Calculated properties

When a Zn atom (bonded to 4 O; 3.20 Å from the defect) at interstitial H (charge -1; as H on metal; nearest metals In at 1.8 Å, Zn at 2.5 Å, Zn at 2.6 Å, Zn at 2.7 Å and Zn at 3.2 Å) in amorphous In-Zn oxide (In:Zn = 1:3) is calculated with LAK on r²SCAN geometries (remark: such values missed their lab check; a learned potential made the glass; usually not the lowest form at this charge), the ⁶⁷Zn quadrupolar coupling constant C_Q is 19.6 MHz.
We ran HSE06 on S_C–C_Si in 4H-silicon carbide (4H polytype, charge +1, spin 1/2, on the hexagonal site of C and the quasi-cubic site of Si, about Cs symmetry, nucleus: S with 3 Si at 2.13 to 2.15 Å, part of the defect, 2.45 Å from the atom with the most spin) and found that its quadrupole coupling constant (QCC) eQV_zz/h for sulfur-33 is 15.2 MHz, its EFG asymmetry parameter η is 0.13, its ∫(ρ↑ − ρ↓) dV over the atom's Voronoi cell is 0.042 electrons, its s contribution to the site's PAW-sphere spin magnetisation is 0.008 electrons, its p-projected spin magnetization within the atom's PAW sphere is 0.010 electrons and its d-orbital spin population in the atom's PAW sphere is 0.006 electrons.
We ran HSE06 on H_i in a-In-Hf-Zn-O (In:Hf:Zn = 3:1:2) (mean over 3 sites with 2 Zn around the site, Fermi level at the conduction band minimum, against ½H2) (remark: a learned potential made the glass; not checked against measurements) and found that its q = -1 formation energy (hydride-only data for q = -1) is 0.67 eV.
We ran r2SCAN on an O atom (bonded to 2 In and 1 Ga; 3.70 Å from the defect) at an O vacancy holding one H (charge +1; as H on metal; the missing O was bonded to 1 In, 1 Ga and 1 Zn; nearest metals Ga at 1.7 Å, In at 2.3 Å, Zn at 2.4 Å, In at 3.3 Å and Zn at 3.3 Å) in amorphous In-Ga-Zn-O (In:Ga:Zn = 2:1:2) (remark: such values missed their lab check; a learned potential made the glass) and found that its ¹⁷O quadrupole coupling constant (C_Q) is 5.10 MHz and its EFG asymmetry parameter η is 0.23.
We ran ωB97M-V/SMD//B3LYP-D4 on the aqueous cleavage of the In-N bond of In(NH2)2(NH3)-NHIn(NH2)2(NH3) (a cluster model of InN) by OH⁻ (3 further explicit waters, etchant at 1 mol/L, hydrolysis) (remark: this method missed its lab check; the change with temperature is unreliable; the metal has fewer neighbors than in many solids, so may react far more easily than its film; the metal may hold too few waters; ωB97M-V's barriers on metals are below measured ones; forms with a further bridge, which can be much lower, were left out) and found that its activation free energy at 80 °C (largest rise from the reactants or any earlier minimum) is 45.7 kJ mol⁻¹ and its log10 of the Eyring rate constant per bond (s⁻¹) at 80 °C and 1 M etchant is 6.1.
We ran PBEsol on the band of the symmetric Ge-B stretch of BH2 bonded to two Ge (one mode per cell) at the reacting site after the step B2H6(g) → BH3* + BH3(g) (at the two atoms of one dimer (bare Ge and bare Ge)) on otherwise H-passivated Ge(001)-(2×1) surface (2.6 nm² cell) (remark: not checked against measurements; the product may have lower forms; rough, from few k-points) and found that its infrared band strength per cell, summed over the two in-plane axes is 3.2 km/mol.
When a Cu_In center in InAl₃As₄ (P-43m) (an ordered alloy) is calculated with DD-RSH-CAM, the d_min(Cu–As), q = 0 is 2.43 Å, the magnitude of the Cu displacement from its lattice site for defect charge 0 is 0.16 Å, the d_min(Cu–As), q = -1 is 2.46 Å, the magnitude of the Cu displacement from its lattice site for defect charge -1 is 0.01 Å, the d_min(Cu–As), q = -2 is 2.42 Å and the magnitude of the Cu displacement from its lattice site for defect charge -2 is 0.00 Å.
We ran RPBE on iridium monosilicide (IrSi) (Pnma) (MnP-type structure, axes b < a < c, in tension along [100], other stresses relaxed) and found that its true tensile stress σ at ε = 1% is 3.23 GPa, its true tensile stress σ at ε = 2.5% is 7.82 GPa, its true tensile stress σ at ε = 3.8% is 11.2 GPa, its true tensile stress σ at ε = 4.4% is 12.7 GPa, its true tensile stress σ at ε = 5% is 14.1 GPa and its true tensile stress σ at ε = 5.6% is 14.3 GPa.
We ran HISS on a Ga vacancy near the interface of Al₂O₃ on the Ga-terminated surface of GaAs(001) (9.0 Å into the GaAs from interface 2, the lower cation-terminated (001) face of GaAs against Al2O3, at a site bonded to 4 As, Fermi level at the VBM of GaAs, against α-Ga) (remark: one site in one model; the defect moves or rebonds away from this site; not converged with the cell's size; a hybrid's energy for a metal is a doubtful reference; not checked against measurements) and found that its defect formation energy E_f for q = +1 is 3.66 eV and its defect formation energy E_f for q = 0 is 4.84 eV.
When Ge-O bond breaking by acid hydrolysis (H₃O⁺, aqueous) in the Ge(OGeH₃)₂(OH)-OGeH₃ cluster model of GeO₂ (3 further explicit waters, etchant at 1 mol/L, associative path) is calculated with r²SCAN-D4/SMD//B3LYP-D4 (remark: this method missed its lab check; probably too high, as the hydronium must stay beside the bond), the Gibbs free energy of TS3 (Ge-O bond cleavage) relative to the separated reactants at 25 °C is 39.3 kJ mol⁻¹ and the ΔG(separated reactants → product complex) at 25 °C is 16.7 kJ mol⁻¹.
When an In atom (bonded to 6 O; 3.09 Å from the defect) at an O vacancy (charge +2; the missing O was bonded to 2 Ga and 1 Zn; nearest metals Ga at 1.8 Å, Zn at 1.9 Å, Ga at 2.7 Å, In at 3.1 Å and Zn at 3.1 Å) in amorphous In-Ga-Zn-O (In:Ga:Zn = 1:3:6) is calculated with LAK on r²SCAN geometries (remark: such values missed their lab check, which had only other elements; a learned potential made the glass), the ¹¹⁵In C_Q is 339 MHz.
When an ordered monolayer of the alkyne C6H10 (R-C≡CH → RCC* + ½ H2, R = butyl) on Al(111) (clean surface) (4.15 molecules per nm², 2 per cell) is calculated with rev-vdW-DF2 (remark: not checked against measurements; a thicker slab binds a little more weakly), the grafting energy per molecule from the vapour onto the ungrafted surface (favourable when negative) is -0.81 eV and the ΔE_rxn per unit area (vs uncoated surface + gas, negative if exothermic) is -3.4 eV/nm².
When Ca diffusion via vacancies in ruthenium aluminide (RuAl) (Pm-3m) (on Ru's site, paired with a vacancy of Ru, rich limits set by the pure elements or spontaneous vacancies, ignoring other compounds) is calculated with r2SCAN (remark: this method missed its lab check; an upper bound; diffusion in real samples may be far faster), the activation energy of diffusion with equilibrium vacancies, Ru-rich is 3.63 eV and the activation energy of diffusion with equilibrium vacancies, Al-rich is 2.20 eV.
We ran r2SCAN on Oᵢ–Si_Y in bixbyite yttrium oxide (charge -1, C1 symmetry, local vibrational mode: the highest of 5 found about its light atoms, mainly a stretch of Si-O) (remark: its lab check passed, but had no case like this) and found that its isotopic shift Δν in the harmonic approximation (³⁰Si relative to ²⁸Si at the Si atom of the defect) is -8.3 cm-1 and its harmonic ¹⁶O → ¹⁸O isotope shift for the defect O atom is -34.6 cm-1.
When the reaction MoHCp(CO)3* + O* → MoHCp(CO)2* + CO2* on Mo(110) precovered with 11.4 O per nm² (1.75 nm² cell) is calculated with r²SCAN+rVV10//rev-vdW-DF2 (remark: the same calculation in rev-vdW-DF2 missed its lab check on clean surfaces' barriers; a bond is so stretched that an adsorbate may be little more than its pieces; it may split as it lands; the layer rearranges into a lower form than its reference; the layer has a lower arrangement that the search missed; the barrier may be far too high, as the path may not begin at the reactant's lowest pose; the layer rearranges into a higher form than its reference, and a lower one may exist), the E_act vs. separately adsorbed reactants is 2.92 eV.
We ran transition-state theory on rev-vdW-DF2//r²SCAN+rVV10 on the etch step *GaF2 + F2(g) → *GaF2-F + F (on 1 P), where F is shared with Ga (F2 splitting its F-F bond; once the site has reacted with 2 F2) on clean GaP(110) surface (1.25 nm² cell) (remark: not checked against measurements; a barrierless path may exist; a higher saddle may lie on the way; a lower path may exist; a surface atom is also pulled from its site; the molecule first splits at other atoms; the saddle covers only a later part of the step) and found that its base-10 logarithm of the rate constant k (s⁻¹) for crossing the activation barrier from the initial state of the reaction path at 25 °C is 4.4, its base-10 logarithm of the rate constant k (s⁻¹) for crossing the activation barrier from the initial state of the reaction path at 250 °C is 7.9 and its base-10 logarithm of the rate constant k (s⁻¹) for crossing the activation barrier from the initial state of the reaction path at 600 °C is 9.8.
When a Zr atom (bonded to 4 Cl, and to 2 O of the surface) of intact adsorbed ZrCl4 on clean m-HfO₂(001) (coverage 0.95 per nm²) is calculated with r²SCAN+rVV10 (remark: the surface is metastable, as it has a lower form; partly dissociated, with a bond stretched by over 18%; a bond of the surface opens), the d_min(Zr–Cl) is 2.37 Å, the d_max(Zr–Cl) is 2.76 Å, the shortest Zr–O_surf bond distance is 2.00 Å, the longest Zr–O bond length to the surface is 2.01 Å and the height relative to the topmost heavy atom of the surface before adsorption is 1.5 Å.
We ran r2SCAN on an O atom (neighbours Ga at 1.84 Å (which has 4 O), Ga at 1.85 Å (3 O), Zn at 1.97 Å (4 O); 3.22 Å from the defect) at an O vacancy holding one H (charge 0; as H on metal; the missing O was bonded to 2 Ga and 1 Zn; nearest metals Ga at 1.8 Å, Ga at 1.9 Å, Zn at 2.1 Å, Zn at 3.5 Å and In at 3.7 Å) in amorphous In-Ga-Zn oxide (In:Ga:Zn = 1:4:1) (remark: a learned potential made the glass; it may ionize in a larger cell; this form is never the stable one in HSE06) and found that its atomic s spin population ρ_s in the PAW sphere is 0.007 electrons and its p-projected spin density integrated over the atomic PAW sphere is 0.060 electrons.
When an O atom (of a hydroxyl; neighbours Ga at 1.93 Å (which has 4 O), In at 2.36 Å (6 O), Zn at 2.44 Å (5 O); H at 0.967 Å; 0.97 Å from the defect) at interstitial H (charge +1; as a hydroxyl; nearest metals Ga at 2.5 Å, Zn at 2.7 Å, In at 2.9 Å, Ga at 3.0 Å and In at 3.0 Å) in a-InGaZnO₄ at a low density of 5.24 g/cm³ (1 eV broadening, energy scale calibrated to ZnO's measured peak) is calculated with LAK with a full core hole on r²SCAN geometries (remark: not checked against measurements; a learned potential made the glass), the O K-edge XAS peak cross-section (1st of 3 peaks) is 1.12 Mb, the σ_peak (O K-edge, 2nd of 3 peaks) is 1.01 Mb and the maximum cross-section of the 3rd of 3 peaks in the O K-edge absorption spectrum is 0.35 Mb.
When Hᵢ–Si_B in cubic boron arsenide (F-43m) (charge 0, C3v symmetry, local vibrational mode: the 3rd highest of 4, mostly of atoms other than the defect's H, 2-fold degenerate, in a phonon gap) is calculated with r2SCAN, the fractional contribution to the mode kinetic energy from a Si neighbour 1.53 Å away from the H of the defect is 0.80, the largest single-atom fractional contribution to the kinetic energy of the mode among 3 nearby arsenic atoms is 0.06, the fraction of the mode's kinetic energy on a nearby As atom (2nd largest contribution among 3 such atoms) is 0.06 and the mode kinetic energy fraction on the 3rd-largest contributor of 3 nearby As atoms is 0.06.
We ran rev-vdW-DF2 on the band of the bend of OH bonded to two Al (mixed with the bend of OH bonded to two Al and Zn; the 4th highest in wavenumber of 4 such; one mode per cell) at the reacting site after the step O-SiMe3* + ZnEt2 → O-ZnEt* + SiMe3Et (earlier: SiMe3(NMe2) binds at O-H and loses NMe2 as HNMe2) on α-Al₂O₃(0001) (hydroxylated, bridging OH: 15.3 nm⁻²) (1.4 nm² cell) (remark: not checked against measurements; the product may have lower forms; less sure, as it couples to atoms that were held) and found that its IR intensity per cell from the dynamic dipole normal to the surface is 4.3 km/mol.
When SiHCl₂ on the Si-terminated (110) surface of Mo₃Si precovered with 14.8 F/nm² (1.35 nm² cell) is calculated with RPBE//rev-vdW-DF2 (remark: the same calculation in rev-vdW-DF2 missed its lab check on clean surfaces; the surface itself rearranges; the layer rearranges into a higher form than its reference, and a lower one may exist; the layer has a lower arrangement that the search missed; may include a further rebuilding of the surface), the formation energy (gas-phase references: HCl, SiH₄, H₂) is -0.15 eV and the shift in adsorption energy vs. the clean surface (positive if weaker) is 1.88 eV.
We ran HISS on Au on Zr's site in monoclinic ZrO2 (P21/c) (net spin 1 μB at charge -4 and 0 μB at charge -5) (remark: it has rearranged away from the named sites; one charge is never the lowest (negative U); an unsure charge correction; the host also self-traps holes; such values missed their lab check) and found that its emission FWHM at 0 K for hole capture in charge state -5 is 0.46 eV.
We ran optB88-vdW//rev-vdW-DF2 on OOH adsorbed on Ru(0001) precovered with 1.9 chd per nm² (1.59 nm² cell, chd: 1,3-cyclohexadiene) (remark: the same calculation in rev-vdW-DF2 missed its lab check on clean surfaces; an adsorbed state may be short-lived; a bond is so stretched that an adsorbate may be little more than its pieces; includes a transfer of charge that depends on the cell, and is probably overstated; the clean surface was searched harder than the layer; the clean surface's cell may differ in width) and found that its shift in adsorption energy vs. the clean surface (positive if weaker) is 0.12 eV.
We ran HSE06 on r²SCAN geometries on an O atom (bonded to 1 Ga and 2 Zn at 1.83 to 1.96 Å) in amorphous GaZnO_x (Ga/Zn = 1/5) (defect-free, quenched sample 5) (remark: such values missed their lab check; a learned potential made the glass) and found that its ¹⁷O quadrupole coupling constant (C_Q) is 4.86 MHz.
We ran r2SCAN on As-site-doped AlAs (F-43m) with 6.8×10²⁰ Te atoms per cm³ (3.12% of that sublattice) (periodic array of neutral dopants, at the undoped r2SCAN lattice, no spin-orbit coupling) (remark: not checked against measurements) and found that its ΔE of the lowest split CBM level (doped minus undoped) is -0.150 eV, its spectral weight (split conduction band edge, lowest level) is 33 %, its E(2nd-lowest split CBM level, doped) − E_CBM(undoped) is 0.000 eV and its spectral weight of the first excited sublevel of the split conduction band minimum (CBM) is 67 %.
We ran rev-vdW-DF2 on an ordered monolayer of the sulfonic acid C18H38O3S (R-SO3H → RSO3* + ½ H2, R = octadecyl) on bare Pt(111) (3.75 molecules per nm², 1 per cell) (remark: this kind of calculation missed its lab check) and found that its film thickness from the topmost atom of the uncoated substrate to the topmost atom of the monolayer, ignoring hydrogen is 18.7 Å.
We ran r²SCAN+rVV10 on BCl₃ on bare tetragonal rutile GeO₂(110) (coverage 0.93 per nm², reacted: split into BCl2 (on O) and Cl (on Ge), 1 B-Cl bond opened) (remark: not checked against measurements; depends on the slab's thickness; other products may be lower) and found that its reactive chemisorption energy, gas-phase reference (negative = exothermic) is -2.04 eV.
When wurtzite-type GaN with magnesium substituted on 8.33% and silicon on 8.33% of the cation sites ((0001) film at +2% biaxial strain, one quasi-random Ga40Mg4Si4N48 cell, single domain) is calculated with r²SCAN+rVV10 (remark: not checked against measurements), the piezoelectric tensor element e33 is 1.08 C/m2, the piezoelectric tensor element e31 is -0.25 C/m2, the piezoelectric tensor element e15 is -0.19 C/m2 and the substrate-clamped piezoelectric coefficient (e31,f) is -0.54 C/m2.
When the reaction SiH3N(CH3)2* → N(CH3)2* + SiH3* on Si-terminated tetragonal MoSi2(112) precovered with 8.1 CO per nm² (1.24 nm² cell) is calculated with RPBE//rev-vdW-DF2 (remark: the layer has a lower arrangement that the search missed; the surface itself rearranges; counts from the reactant's rearranged layer; the top may be too high, as its layer is in a higher form than the reactant's; may include a further rebuilding of the surface), the apparent activation energy relative to the gas-phase reactant is 3.87 eV.
We ran TASK on an O vacancy with added NH near the interface of amorphous HfO2 on amorphous In2O3 (5.4 Å into the amorphous HfO2 from interface 1) (remark: one site in one model; shallow levels aren't counted; the passivant doesn't stay bonded at the defect; includes a wider rearrangement of the stack; a more oxidized form may be more stable; its depth differs with its charge) and found that its thermodynamically stable charge state with E_F at the valence band maximum of amorphous In₂O₃ is 6 e.
When Fe on Ga's site next to Sc on Ga's site in wurtzite GaN (P63mc) (charge +1, spin 2, about C1 symmetry, nucleus: Sc with 4 N at 2.04 to 2.13 Å, part of the defect, 3.2 Å from the atom with the most spin) is calculated with r²SCAN on HSE06 geometries, the ∫(ρ↑ − ρ↓) dV over the atom's Voronoi cell is 0.008 electrons.